Calculated properties

1. InGaZnO₄ in the amorphous phase, In atom (bonded to 5 O and 1 H; to 6 O without the defect; 2.21 Å from the defect) at an O vacancy holding two H (charge +2; as one H on metal and a hydroxyl; the missing O was bonded to 1 In and 2 Ga; nearest metals Ga at 1.9 Å, Ga at 2.1 Å, In at 2.3 Å, Zn at 2.9 Å and Zn at 3.1 Å): HSE06 on r²SCAN geometries (remark: such values missed their lab check, which had only other elements; a learned potential made the glass; includes a lasting rearrangement of the glass; the sign means little, as η is near 1) ¹¹⁵In NQCC (C_Q) -240 MHz
2. α-cristobalite SiO₂(101) slab bearing 4.9 single silanols (≡Si-OH) per square nanometer of surface, band of the Si-O stretch of OH bonded to Si (mixed with the bend of OH bonded to Si; motion of the slab's own bonds; the lower in wavenumber of 2 such; 7 modes per cell), 1.6 nm² cell: HSE06-D3(BJ) mean bond length ⟨r⟩ of the stretching bonds 1.627 Å
3. monoclinic ZrTiTe₄ (P2/m, monoclinic), r2SCAN structure, axes b < c < a: r²SCAN + Boltzmann transport with a constant mean free path (remark: this method missed its lab check; without dispersion, so weakly bound layers or chains may lie too far apart; so anisotropic that a polycrystal's value can lie far from the mean) orientationally averaged weak-field ordinary Hall coefficient at 295 K -36.0 ×10⁻¹⁰ m³/C
4. 3C-SiC (space group F-43m) with 0.926% of the C atoms replaced by Ge (4.5×10²⁰ cm⁻³), periodic array of neutral dopants, at the undoped r2SCAN lattice, no spin-orbit coupling: LAK on r²SCAN geometries (remark: not checked against measurements) doping-induced energy shift of the bottom level of the split CB edge manifold -0.077 eV, Bloch spectral weight of the lowest-lying level of the split CB edge 33 %, doping-induced shift of the second-lowest level of the split conduction band edge 0.017 eV, spectral weight of the first excited sublevel of the split conduction band minimum (CBM) 66 %
5. amorphous Al₂O₃ with 7.2×10¹⁴ OH/cm², reaction [C4H12NSi]* + Mo(PhEt)2 → [C4H12NSi]Mo(PhEt)* + PhEt (Mo(PhEt)2 = bis(ethylbenzene)molybdenum) at a full inhibitor layer of bis(dimethylamino)dimethylsilane (bound by SiMe2(NMe2)2 + H* → SiC4H12N* + C2H7N; 1.8 per nm²), 1.11 nm² cell, gas at 10 Pa: transition-state theory on optB88-vdW//r²SCAN+rVV10 (remark: not checked against measurements; from a constrained structure, not a true saddle; one patch of a glass that a learned potential made; the slab has a lower form; with estimated vibrations) log10 of the reaction probability per impingement at T = 250 °C -20.2
6. SiHI₃ adsorbate on Cu(111): rev-vdW-DF2 (remark: some starts fell apart, so it may be short-lived) closest I(ads)–Cu(surf) contact 2.83 Å, max. I-Si bond length (adsorbate) 2.53 Å, silicon–hydrogen bond length in the adsorbate 1.50 Å
7. Si(111) covered by 1 ML F (one per top Si atom), etch step (*Si)3SiF + CF2(g) → (*Si)2SiF-CF2-*Si (CF2 inserting into the Si-Si back bond), 1.15 nm² cell: r²SCAN+rVV10 length of the new Si-C bond in the product (shorter of two) 1.85 Å, length of the new Si-C bond in the product (longer of two) 1.97 Å
8. amorphous multicomponent oxide with In, Ga and Zn cations in a mole ratio of 1:2:1, O atom (of a hydroxyl; neighbours Ga at 1.89 Å (which has 4 O), In at 2.31 Å (6 O); H at 1.003 Å; 1.0 Å from the defect) at interstitial H (charge -1; as a hydroxyl; nearest metals Ga at 2.3 Å, In at 2.5 Å, Ga at 2.6 Å, In at 2.8 Å and Ga at 2.9 Å): LAK on r²SCAN geometries (remark: such values missed their lab check; a learned potential made the glass; it may ionize in a larger cell; metals trap two of the electrons, and in HSE06 such forms are almost never as stable as charge +1; includes a lasting rearrangement of the glass) ¹⁷O NMR quadrupolar coupling parameter C_Q 5.92 MHz, EFG tensor asymmetry 0.47
9. N diffusion in Mo toward the stepped (321) surface, 1.8 N atoms/nm², from its most stable site 2.15 to 4.3 Å deep to that up to 2.15 Å deep: BEEF-vdW + harmonic transition-state theory on rescaled rev-vdW-DF2 geometries and vibrations decadic logarithm of the 200 °C rate coefficient in s⁻¹ 3.8, decadic logarithm of the 300 °C rate coefficient in s⁻¹ 5.4, decadic logarithm of the 400 °C rate coefficient in s⁻¹ 6.5
10. gas-phase reaction Al(CH3)3 → Al(CH3)2 + CH3: a collision-limit estimate on r²SCAN-D4//PBE0-D3(BJ) with Lindemann falloff (remark: not checked against measurements) lg(k_upper / s⁻¹) at 300 °C, 100 Pa of N₂ -11.4
11. amorphous Si₃N₄, surface groups: 4.3 NH₂/nm² + 4.3 NH/nm², bis(dimethylamino)dimethylsilane adsorbed, 1.16 nm² cell: transition-state theory on optB88-vdW//r²SCAN+rVV10 (remark: not checked against measurements; one patch of a glass that a learned potential made; the slab has a lower form) Arrhenius activation energy for molecular desorption (250 °C) 0.81 eV, base-10 logarithm of the rate constant for desorption of the intact molecule in s⁻¹ at 150 °C 8.6, base-10 logarithm of the rate constant for desorption of the intact molecule in s⁻¹ at 250 °C 10.4, base-10 logarithm of the rate constant for desorption of the intact molecule in s⁻¹ at 350 °C 11.7, base-10 logarithm of the rate constant for desorption of the intact molecule in s⁻¹ at 450 °C 12.5
12. monoclinic HfO2 (P21/c), Bi on Hf's site, in its lowest form at each charge: DD-r²SCAN (remark: not checked against measurements) minimum eigenvalue of the elastic dipole tensor P(q = -1), electron chemical potential at the VBM (positive for a defect that expands the host) 13.0 eV, middle of the three eigenvalues of the elastic dipole P, charge state q = -1, Fermi level pinned at the VBM, P > 0 for expansion 16.6 eV, maximum eigenvalue of the elastic dipole tensor Pij for q = -1 and EF = E_VBM (positive = expansive) 20.7 eV
13. orthorhombic SrNi₅P₃ (Cmcm, orthorhombic), r2SCAN structure, axes a < c < b: r²SCAN+SOC ballistic conductance per unit area across the (001) plane 0.297 ×10¹⁵ S/m², ballistic conductance per unit area across the (100) plane 0.418 ×10¹⁵ S/m², ballistic conductance per unit area across the (010) plane 0.280 ×10¹⁵ S/m², ballistic conductance per unit area across the (110) plane 0.412 ×10¹⁵ S/m², ballistic conductance per unit area across the (101) plane 0.421 ×10¹⁵ S/m², ballistic conductance per unit area across the (011) plane 0.307 ×10¹⁵ S/m²
14. dimerized (100) face of Si₀.₅Ge₀.₅, each dimer carrying OH on its silicon atom and H on its germanium atom, with the OH groups zigzagging from side to side along the row, surface Ge atom (bonded to H, 2 Si and Ge; 1.6 Å below the surface's top heavy atom; one of 2 alike): r²SCAN ΔSCF on r²SCAN+rVV10 geometries (remark: one random arrangement of the alloy; a 3p hole stands in for the 3d one) EB(Ge 3d5/2) (E_vac = 0, calibrated to one experimental line) 33.48 eV, ΔBE(Ge 3d5/2) vs. the substrate peak 0.17 eV, initial-state contribution to the Ge 3d5/2 core-level shift relative to the substrate peak -0.03 eV, final-state contribution to the Ge 3d5/2 core-level shift relative to the substrate peak 0.20 eV
15. AlN, As incorporated on the N sublattice (As_{N}): r²SCAN with HSE06 band edges (remark: a charge may not be stable; an unsure finite-size correction; the host's gap may be too narrow) ε(6+/3+) − Ev 0.18 eV, Ec − ε(6+/3+) 5.42 eV
16. gaseous B(GeH3)Cl2, name: dichloro(germyl)borane: ωB97M-V//ωB97X-D3(BJ) chlorine 3p content of the orbital vacated by vertical electron removal 44 %, germanium 4p content of the orbital vacated by vertical electron removal 28 %, hydrogen 1s content of the orbital vacated by vertical electron removal 9 %, boron 2p content of the orbital vacated by vertical electron removal 9 %, boron 2s content of the orbital vacated by vertical electron removal 5 %, fraction of the vertically ionized orbital outside the occupied free-atom shells 5 %